Q: What does DFT (PBEsol) give for trigonal Sr$_3$Ga$_3$Ge$_2$SbO$_{14}$ [P321, No. 150] (biaxial ε$_∥$ = +3%, (0001) plane)?
A: The min. optical phonon freq. at Γ (imag. as negative) is 29.64 cm-1, the average ε$_∞$ is 3.525, the static refractive index n(0) averaged over directions is 1.878 and the optical anisotropy Δn (n$_e$ − n$_o$) is 0.001.

Task: estimate the HSE06 hybrid DFT result for monoclinic Si$_6$CSn$_2$Ge$_3$ [C2, No. 5] (biaxial ε$_∥$ = -1.6%, (001) plane).
Answer: theoretical minimum direct energy gap 0.466 eV

Q: What does PBEsol+D3 give for tetragonal CsAgMgTe$_2$ [I$\bar{4}$m2, No. 119] (uniaxial [100] strain of +1.5%)?
A: The strain-induced change in total energy is 1.121 meV atom⁻¹ and the uniaxial tensile stress (negative in compression) is 0.683 GPa.

Task: estimate the r2SCAN meta-GGA result for InAlSe2 [C2/c].
Answer: volume per atom 27.4 Å³ per atom

Q: What does r2SCAN meta-GGA give for cubic PtMn [Pm$\bar{3}$m, No. 221] (remark: not the ground state; without LO-TO splitting)?
A: The highest-frequency Γ mode without LO–TO splitting is 204 cm-1.

Task: estimate the SevenNet-0 (machine-learned potential) result for MgAs2O6 [P-31m] (remark: without LO-TO splitting).
Answer: highest-frequency Γ mode without LO–TO splitting 717 cm-1

In experiments on Li2MgSnSe4 (orthorhombic), the density is 3.867 g/cm³ (calculated from X-ray cell).
Task: estimate the HSE06 hybrid DFT result for Li2MgSnSe4 [I-4].
Answer: a-axis lattice constant 5.981 angstrom, cell length c 11.56 angstrom, crystallographic density D$_x$ 3.797 g/cm3 and mean nearest-neighbour distance 2.549 angstrom

Task: estimate the r2SCAN+D3(BJ)-ATM result for tetragonal LaAgAlSi$_2$ [I4mm, No. 107].
Answer: ΔE$_f$ -0.37 eV atom⁻¹